| crystal | space group | method | plasma frequency [eV] | rms Fermi velocity [×10⁵ m/s] | resistivity times mean free path [×10⁻¹⁶ Ω m²] | lowest plasma frequency [eV] | highest plasma frequency [eV] | resistivity times mean free path along best axis [×10⁻¹⁶ Ω m²] |
|---|---|---|---|---|---|---|---|---|
| ZrPd6Sn | P4/mmm | r2SCAN meta-GGA | 3.40 | 5.88 | 25.7 | 3.23 | 3.49 | 24.4 |